{"formula": "rhombohedral ThMg3Ru4", "sg": "R-3m", "xc": "r²SCAN", "spin polarisation of the current, negative for the minority spin [%]": 0.00, "lowest plasma frequency of any direction [eV]": 2.39, "highest plasma frequency of any direction [eV]": 3.45, "resistivity times mean free path [10⁻¹⁶ Ω m²]": 14.5, "resistivity times mean free path, along the best axis [10⁻¹⁶ Ω m²]": 12.5, "resistivity times mean free path, along the worst axis [10⁻¹⁶ Ω m²]": 21.9}
{"formula": "cubic Sm3Pd8Sb4", "sg": "Fm-3m", "xc": "r²SCAN", "spin polarisation of the current, negative for the minority spin [%]": 0.00, "lowest plasma frequency of any direction [eV]": 2.28, "highest plasma frequency of any direction [eV]": 2.28, "resistivity times mean free path [10⁻¹⁶ Ω m²]": 28.9, "resistivity times mean free path, along the best axis [10⁻¹⁶ Ω m²]": 28.9, "resistivity times mean free path, along the worst axis [10⁻¹⁶ Ω m²]": 28.9}
{"formula": "Ga2Sn2Ge", "sg": "I-4", "xc": "r²SCAN+rVV10", "spin polarisation of the current, negative for the minority spin [%]": 0.00, "root-mean-square Fermi velocity [10⁵ m/s]": 5.39, "lowest plasma frequency of any direction [eV]": 3.11, "resistivity times mean free path [10⁻¹⁶ Ω m²]": 22.2, "resistivity times mean free path, along the best axis [10⁻¹⁶ Ω m²]": 19.8, "resistivity times mean free path, along the worst axis [10⁻¹⁶ Ω m²]": 29.4}
{"formula": "tetragonal LiPt2Al4", "sg": "P4/mmm", "xc": "r²SCAN", "spin polarisation of the current, negative for the minority spin [%]": 0.00, "lowest plasma frequency of any direction [eV]": 6.79, "highest plasma frequency of any direction [eV]": 7.45, "resistivity times mean free path [10⁻¹⁶ Ω m²]": 10.0, "resistivity times mean free path, along the best axis [10⁻¹⁶ Ω m²]": 9.4, "resistivity times mean free path, along the worst axis [10⁻¹⁶ Ω m²]": 11.5}
{"formula": "rhombohedral BaCaNb2O6", "sg": "R32", "xc": "r²SCAN", "spin polarisation of the current, negative for the minority spin [%]": 0.00, "lowest plasma frequency of any direction [eV]": 4.50, "highest plasma frequency of any direction [eV]": 4.63, "resistivity times mean free path [10⁻¹⁶ Ω m²]": 15.0, "resistivity times mean free path, along the best axis [10⁻¹⁶ Ω m²]": 14.4, "resistivity times mean free path, along the worst axis [10⁻¹⁶ Ω m²]": 15.3}
{"formula": "monoclinic Po2Te", "sg": "C2/m", "xc": "r²SCAN", "spin polarisation of the current, negative for the minority spin [%]": 0.00, "lowest plasma frequency of any direction [eV]": 0.30, "highest plasma frequency of any direction [eV]": 0.96, "resistivity times mean free path [10⁻¹⁶ Ω m²]": 394.6, "resistivity times mean free path, along the best axis [10⁻¹⁶ Ω m²]": 273.1, "root-mean-square Fermi velocity [10⁵ m/s]": 4.39}
{"formula": "V3P2S", "sg": "P63/mmc", "xc": "r²SCAN", "spin polarisation of the current, negative for the minority spin [%]": 0.00, "lowest plasma frequency of any direction [eV]": 2.58, "highest plasma frequency of any direction [eV]": 2.59, "resistivity times mean free path [10⁻¹⁶ Ω m²]": 24.3, "resistivity times mean free path, along the best axis [10⁻¹⁶ Ω m²]": 24.1, "resistivity times mean free path, along the worst axis [10⁻¹⁶ Ω m²]": 24.7}
{"formula": "YSbTe4", "sg": "Pm", "xc": "r²SCAN", "spin polarisation of the current, negative for the minority spin [%]": 0.00, "lowest plasma frequency of any direction [eV]": 0.15, "highest plasma frequency of any direction [eV]": 5.86, "resistivity times mean free path [10⁻¹⁶ Ω m²]": 30.6, "resistivity times mean free path, along the best axis [10⁻¹⁶ Ω m²]": 20.4, "root-mean-square Fermi velocity [10⁵ m/s]": 12.24}
{"formula": "cubic KPbO3", "sg": "Pm-3m", "xc": "r²SCAN+rVV10", "spin polarisation of the current, negative for the minority spin [%]": -82, "root-mean-square Fermi velocity [10⁵ m/s]": 2.78, "lowest plasma frequency of any direction [eV]": 2.74, "resistivity times mean free path [10⁻¹⁶ Ω m²]": 19.5, "resistivity times mean free path, along the best axis [10⁻¹⁶ Ω m²]": 19.5, "resistivity times mean free path, along the worst axis [10⁻¹⁶ Ω m²]": 19.5}
{"formula": "orthorhombic NdMgSb2", "sg": "Pbcm", "xc": "r²SCAN", "spin polarisation of the current, negative for the minority spin [%]": 0.00, "lowest plasma frequency of any direction [eV]": 0.90, "highest plasma frequency in r2SCAN [eV]": 5.31, "resistivity times mean free path [10⁻¹⁶ Ω m²]": 45.7, "resistivity times mean free path, along the best axis [10⁻¹⁶ Ω m²]": 19.7, "resistivity times mean free path, along the worst axis [10⁻¹⁶ Ω m²]": 291.2}
{"formula": "tetragonal ordered CuIn1.5Al0.5", "sg": "P4/mmm", "xc": "r²SCAN", "spin polarisation of the current, negative for the minority spin [%]": 0.00, "lowest plasma frequency of any direction [eV]": 7.54, "highest plasma frequency of any direction [eV]": 8.10, "resistivity times mean free path [10⁻¹⁶ Ω m²]": 10.2, "resistivity times mean free path, along the best axis [10⁻¹⁶ Ω m²]": 9.7, "resistivity times mean free path, along the worst axis [10⁻¹⁶ Ω m²]": 11.1}
{"formula": "cubic LuC", "sg": "Fm-3m", "xc": "r²SCAN", "spin polarisation of the current, negative for the minority spin [%]": 0.00, "lowest plasma frequency of any direction [eV]": 7.16, "highest plasma frequency of any direction [eV]": 7.16, "resistivity times mean free path [10⁻¹⁶ Ω m²]": 6.4, "resistivity times mean free path, along the best axis [10⁻¹⁶ Ω m²]": 6.4, "resistivity times mean free path, along the worst axis [10⁻¹⁶ Ω m²]": 6.4}
{"formula": "tetragonal ScTiPd3", "sg": "I4mm", "xc": "r²SCAN", "spin polarisation of the current, negative for the minority spin [%]": 0.00, "lowest plasma frequency of any direction [eV]": 2.24, "highest plasma frequency of any direction [eV]": 4.43, "resistivity times mean free path [10⁻¹⁶ Ω m²]": 14.9, "resistivity times mean free path, along the best axis [10⁻¹⁶ Ω m²]": 11.4, "resistivity times mean free path, along the worst axis [10⁻¹⁶ Ω m²]": 40.1}
{"formula": "monoclinic Sr2BiSnO6", "sg": "P21/c", "xc": "r²SCAN", "spin polarisation of the current, negative for the minority spin [%]": 0.00, "lowest plasma frequency of any direction [eV]": 2.01, "highest plasma frequency of any direction [eV]": 2.45, "resistivity times mean free path [10⁻¹⁶ Ω m²]": 39.0, "resistivity times mean free path, along the best axis [10⁻¹⁶ Ω m²]": 32.2, "resistivity times mean free path, along the worst axis [10⁻¹⁶ Ω m²]": 47.4}
{"formula": "Zr4Pd5Sb5", "sg": "I-4", "xc": "r²SCAN", "spin polarisation of the current, negative for the minority spin [%]": 0.00, "lowest plasma frequency of any direction [eV]": 1.79, "highest plasma frequency of any direction [eV]": 2.13, "resistivity times mean free path [10⁻¹⁶ Ω m²]": 42.2, "resistivity times mean free path, along the best axis [10⁻¹⁶ Ω m²]": 34.0, "resistivity times mean free path, along the worst axis [10⁻¹⁶ Ω m²]": 47.9}
{"formula": "tetragonal TaAu2", "sg": "I4/mmm", "xc": "r²SCAN+rVV10", "spin polarisation of the current, negative for the minority spin [%]": 0.00, "root-mean-square Fermi velocity [10⁵ m/s]": 4.87, "lowest plasma frequency of any direction [eV]": 4.29, "resistivity times mean free path [10⁻¹⁶ Ω m²]": 13.2, "resistivity times mean free path, along the best axis [10⁻¹⁶ Ω m²]": 12.5, "resistivity times mean free path, along the worst axis [10⁻¹⁶ Ω m²]": 13.7}
{"formula": "tetragonal KBa3Ti2Nb2O12", "sg": "P-4m2", "xc": "r²SCAN", "spin polarisation of the current, negative for the minority spin [%]": 0.00, "lowest plasma frequency of any direction [eV]": 2.55, "highest plasma frequency of any direction [eV]": 2.58, "resistivity times mean free path [10⁻¹⁶ Ω m²]": 30.7, "resistivity times mean free path, along the best axis [10⁻¹⁶ Ω m²]": 30.6, "resistivity times mean free path, along the worst axis [10⁻¹⁶ Ω m²]": 30.7}
{"formula": "orthorhombic YTe (yttrium monotelluride)", "sg": "Cmcm", "xc": "r²SCAN", "spin polarisation of the current, negative for the minority spin [%]": 0.00, "lowest plasma frequency of any direction [eV]": 0.50, "highest plasma frequency of any direction [eV]": 3.27, "resistivity times mean free path [10⁻¹⁶ Ω m²]": 36.8, "resistivity times mean free path, along the best axis [10⁻¹⁶ Ω m²]": 22.8, "resistivity times mean free path, along the worst axis [10⁻¹⁶ Ω m²]": 976.1}
{"formula": "CoTe2", "sg": "Pnma", "xc": "r²SCAN", "spin polarisation of the current, negative for the minority spin [%]": 0.00, "lowest plasma frequency of any direction [eV]": 1.54, "highest plasma frequency of any direction [eV]": 2.85, "resistivity times mean free path [10⁻¹⁶ Ω m²]": 30.1, "resistivity times mean free path, along the best axis [10⁻¹⁶ Ω m²]": 20.9, "resistivity times mean free path, along the worst axis [10⁻¹⁶ Ω m²]": 52.3}
{"formula": "rhombohedral PbBi3", "sg": "R-3m", "xc": "r²SCAN+rVV10", "spin polarisation of the current, negative for the minority spin [%]": 0.00, "root-mean-square Fermi velocity [10⁵ m/s]": 8.33, "lowest plasma frequency of any direction [eV]": 4.77, "resistivity times mean free path [10⁻¹⁶ Ω m²]": 17.2, "resistivity times mean free path, along the best axis [10⁻¹⁶ Ω m²]": 14.0, "resistivity times mean free path, along the worst axis [10⁻¹⁶ Ω m²]": 19.4}
{"formula": "ZnIn", "sg": "P63/mmc", "xc": "r²SCAN+rVV10", "spin polarisation of the current, negative for the minority spin [%]": 0.00, "root-mean-square Fermi velocity [10⁵ m/s]": 13.73, "lowest plasma frequency of any direction [eV]": 7.88, "resistivity times mean free path [10⁻¹⁶ Ω m²]": 10.0, "resistivity times mean free path, along the best axis [10⁻¹⁶ Ω m²]": 9.5, "resistivity times mean free path, along the worst axis [10⁻¹⁶ Ω m²]": 11.2}
{"formula": "orthorhombic Cs4Pd", "sg": "Cmcm", "xc": "r²SCAN+rVV10", "spin polarisation of the current, negative for the minority spin [%]": -2, "root-mean-square Fermi velocity [10⁵ m/s]": 4.05, "lowest plasma frequency of any direction [eV]": 0.75, "resistivity times mean free path [10⁻¹⁶ Ω m²]": 60.6, "resistivity times mean free path, along the best axis [10⁻¹⁶ Ω m²]": 34.2, "resistivity times mean free path, along the worst axis [10⁻¹⁶ Ω m²]": 314.6}
{"formula": "hexagonal ThRu3Si2", "sg": "P63/mcm", "xc": "r²SCAN", "spin polarisation of the current, negative for the minority spin [%]": 0.00, "lowest plasma frequency of any direction [eV]": 2.33, "highest plasma frequency of any direction [eV]": 6.77, "resistivity times mean free path [10⁻¹⁶ Ω m²]": 12.9, "resistivity times mean free path, along the best axis [10⁻¹⁶ Ω m²]": 6.1, "resistivity times mean free path, along the worst axis [10⁻¹⁶ Ω m²]": 29.7}
{"formula": "cubic PtHg4", "sg": "Im-3m", "xc": "r²SCAN", "spin polarisation of the current, negative for the minority spin [%]": 0.00, "lowest plasma frequency of any direction [eV]": 3.33, "highest plasma frequency of any direction [eV]": 3.33, "resistivity times mean free path [10⁻¹⁶ Ω m²]": 33.3, "resistivity times mean free path, along the best axis [10⁻¹⁶ Ω m²]": 33.3, "resistivity times mean free path, along the worst axis [10⁻¹⁶ Ω m²]": 33.3}
{"formula": "tetragonal TaO2 (tantalum dioxide)", "sg": "I41/amd", "xc": "r²SCAN", "spin polarisation of the current, negative for the minority spin [%]": 0.00, "lowest plasma frequency of any direction [eV]": 2.31, "highest plasma frequency of any direction [eV]": 6.30, "resistivity times mean free path [10⁻¹⁶ Ω m²]": 13.6, "resistivity times mean free path, along the best axis [10⁻¹⁶ Ω m²]": 9.7, "resistivity times mean free path, along the worst axis [10⁻¹⁶ Ω m²]": 65.4}
{"formula": "orthorhombic copper germanide", "xc": "r²SCAN", "spin polarisation of the current, negative for the minority spin [%]": 0.00, "lowest plasma frequency of any direction [eV]": 6.33, "highest plasma frequency of any direction [eV]": 7.69, "resistivity times mean free path [10⁻¹⁶ Ω m²]": 9.7, "resistivity times mean free path, along the best axis [10⁻¹⁶ Ω m²]": 8.6, "resistivity times mean free path, along the worst axis [10⁻¹⁶ Ω m²]": 11.3}
{"formula": "rhombohedral Ba3P", "sg": "R-3m", "xc": "r²SCAN+rVV10", "spin polarisation of the current, negative for the minority spin [%]": 0.00, "root-mean-square Fermi velocity [10⁵ m/s]": 1.82, "lowest plasma frequency of any direction [eV]": 0.06, "resistivity times mean free path [10⁻¹⁶ Ω m²]": 409.8, "resistivity times mean free path, along the best axis [10⁻¹⁶ Ω m²]": 276.1, "plasma frequency along a [eV]": 0.60}
{"formula": "trigonal KBaSnNb3O9", "sg": "P3m1", "xc": "r²SCAN", "spin polarisation of the current, negative for the minority spin [%]": 0.00, "lowest plasma frequency of any direction [eV]": 3.17, "highest plasma frequency of any direction [eV]": 3.55, "resistivity times mean free path [10⁻¹⁶ Ω m²]": 22.8, "resistivity times mean free path, along the best axis [10⁻¹⁶ Ω m²]": 21.7, "resistivity times mean free path, along the worst axis [10⁻¹⁶ Ω m²]": 25.5}
{"formula": "monoclinic ScTa2S6", "sg": "C2/m", "xc": "r²SCAN+rVV10", "spin polarisation of the current, negative for the minority spin [%]": 0.00, "root-mean-square Fermi velocity [10⁵ m/s]": 4.16, "lowest plasma frequency of any direction [eV]": 0.82, "resistivity times mean free path [10⁻¹⁶ Ω m²]": 29.5, "resistivity times mean free path, along the best axis [10⁻¹⁶ Ω m²]": 13.4, "resistivity times mean free path, along the worst axis [10⁻¹⁶ Ω m²]": 270.2}
{"formula": "hexagonal Sc2Ti3Sn3", "sg": "P63/mcm", "xc": "r²SCAN", "spin polarisation of the current, negative for the minority spin [%]": 0.00, "lowest plasma frequency of any direction [eV]": 0.86, "highest plasma frequency of any direction [eV]": 1.92, "resistivity times mean free path [10⁻¹⁶ Ω m²]": 55.7, "resistivity times mean free path, along the best axis [10⁻¹⁶ Ω m²]": 27.2, "resistivity times mean free path, along the worst axis [10⁻¹⁶ Ω m²]": 116.5}
{"formula": "PrRu4P12", "sg": "Im-3", "xc": "r²SCAN", "spin polarisation of the current, negative for the minority spin [%]": 0.00, "lowest plasma frequency of any direction [eV]": 1.57, "highest plasma frequency of any direction [eV]": 1.57, "resistivity times mean free path [10⁻¹⁶ Ω m²]": 52.5, "resistivity times mean free path, along the best axis [10⁻¹⁶ Ω m²]": 52.5, "resistivity times mean free path, along the worst axis [10⁻¹⁶ Ω m²]": 52.5}
{"formula": "cubic Ta2OF4", "sg": "Im-3m", "xc": "r²SCAN", "spin polarisation of the current, negative for the minority spin [%]": -79, "lowest plasma frequency of any direction [eV]": 1.98, "highest plasma frequency of any direction [eV]": 1.98, "resistivity times mean free path [10⁻¹⁶ Ω m²]": 33.3, "resistivity times mean free path, along the best axis [10⁻¹⁶ Ω m²]": 33.3, "resistivity times mean free path, along the worst axis [10⁻¹⁶ Ω m²]": 33.3}